Computed values

| Compound | Space group | System | Method | Remark | Result |
|---|---|---|---|---|---|
| amorphous InGaZnO4 of low density (5.53 g/cm³) | - | H atom (neighbours Zn at 1.63 Å (which has 3 O), Zn at 1.71 Å (3 O); nearest O at 2.60 and 2.69 Å) at interstitial H (charge -1; as H on metal; nearest metals Zn at 1.6 Å, Zn at 1.7 Å, Zn at 2.5 Å, Zn at 2.9 Å and Zn at 3.1 Å) | HSE06 on r2SCAN geometries | such values missed their lab check, which had only other elements; a learned potential made the glass; usually not the lowest form at this charge; includes a lasting rearrangement of the glass | NQCC C_Q for ²H 0.054 MHz; electric-field-gradient (EFG) asymmetry η 0.74 |
| Sr-substituted wurtzite ZnO (4.17% cation-site substitution) | - | stress-free, single Zn46Sr2O48 special quasirandom structure, collective polarization reversal through the hexagonal-BN-like intermediate | GGA-PBEsol | the same calculation in r2SCAN+rVV10 missed its lab check; real films switch at far lower fields | intrinsic switching field from the maximum slope of the energy path, forward 19.4 MV/cm; Ec (intrinsic, max. path slope, backward) 19.2 MV/cm |
| cubic copper (Cu) | Fm-3m, #225 | oxygen in an interstitial position, 108-atom host supercell | r²SCAN | - | Bader charge on O -1.14 e; shortest O-Cu interatomic distance 1.97 Å; number of nearest neighbors of the O atom 6; trace of the relaxation volume tensor 11.6 Å3; mean diagonal elastic dipole component (P11 + P22 + P33)/3 11.8 eV |
| hydroxylated monoclinic HfO2(-111), with 2.3 terminal OH, 2.3 bridging OH and 2.3 H2O per nm² | - | reaction O-H* + SiMe3(NMe2) → O-SiMe3* + HNMe2 (first ligand exchange), 1.31 nm² cell | r2SCAN+rVV10 | - | TS bond length of the new H-N bond 1.03 Å; TS bond length of the new Si-O bond 2.40 Å; saddle-point distance R(O···H) of the bond broken in the reaction 1.91 Å; saddle-point distance R(Si···N) of the bond broken in the reaction 1.90 Å |
| reaction AlH2(acac)* → AlH(acac)* + H* on Al/Co-terminated CoAl(110) | - | acac: acetylacetonate | RPBE//rev-vdW-DF2 | this method puts whole depositions too far uphill | ΔE_rxn (species adsorbed separately) -0.11 eV |
| gas-phase electron-impact dissociative ionization e + IrF2Cl2 → IrFCl2⁺ + F + 2e | - | - | CCSD(T)//ωB97X-D3(BJ) | not checked against measurements; a ground state's spin is unsure | thermochemical threshold at 0 K 13.11 eV |
| gas-phase dissociation GaH3(py)⁻ → GaH3⁻ + pyridine | - | py: pyridine | ωB97M-V//ωB97X-D3(BJ) | not checked against measurements | ΔE_diss(0 K) 1.27 eV |
| anatase TiO2 with 2 Al for Ti and 1 O vacancy in 8 formula units | - | lowest arrangement found, (101) film at 0% biaxial strain, space group P-1, the ideal anatase cell's axes, single domain at 0 K and fixed strain | DFT-LDA | the same calculation in r2SCAN+rVV10 missed its lab check; the anatase cell is partly reconstructed; for one orientation of the dopants; its symmetry isn't settled | minimum eigenvalue of the total (electronic + ionic) dielectric tensor 14.9; intermediate principal static dielectric constant 19.2; static dielectric constant κ along the highest-permittivity principal axis 21.9 |
| methylated amorphous SiO2 (a model of SiOCH), with 2.8 Si-CH3 and 1.4 OH per nm² | - | reaction RuCpEt(CO)2 → Ru(C5H5)Et(CO)* + CO (RuCpEt(CO)2 = dicarbonyl(cyclopentadienyl)(ethyl)ruthenium) at a full inhibitor layer of bis(dimethylamino)dimethylsilane (bound by SiMe2(NMe2)2 + H* → SiC4H12N* + C2H7N; 0.7 per nm²), 1.45 nm² cell, gas at 10 Pa | transition-state theory on HSE06-D3(BJ)//r2SCAN+rVV10 | not checked against measurements; from a constrained structure, not a true saddle; one patch of a glass that a learned potential made; the slab may have a lower form; with estimated vibrations | log10 k_fwd (k_fwd in s⁻¹, adsorbed reactant) at 250 °C -15.6 |
| gas-phase electron-impact dissociative ionization SnI + e⁻ → Sn⁺ + I + 2e⁻ | - | - | B2GP-PLYP-D3(BJ)//ωB97X-D3(BJ) | not checked against measurements | thermochemical threshold at 0 K 9.89 eV |
| Ga(C2H7N)H3(s) (C2H7N = CNC in SMILES notation) | - | crystal of discrete molecules packed in C2/c, 4 f.u. in the primitive cell | rev-vdW-DF2 | this method missed its lab check on differences between like compounds; this functional's sublimation energies depend on the pseudopotentials | magnitude of the static lattice energy (vibrations neglected) 73.9 kJ/mol; Δ_subH at 298 K 69.3 kJ/mol; energy required to separate the crystal into isolated molecules frozen at their crystal geometry 76.1 kJ/mol; ΔE_intra (crystal conformation → relaxed gas-phase conformation) -2.2 kJ/mol |
| the reaction Rh(acac)3* → Rh(acac)2* + acac* on Rh(111) precovered with 5.1 H per nm² | - | 1.57 nm² cell, acac: acetylacetonate | optB88-vdW//rev-vdW-DF2 | the same calculation in rev-vdW-DF2 missed its lab check on clean surfaces' barriers; DFT didn't follow the whole path; the clean surface's value is doubtful | coverage-induced shift of the transition-state energy from its clean-surface value, both relative to the gas phase 0.27 eV |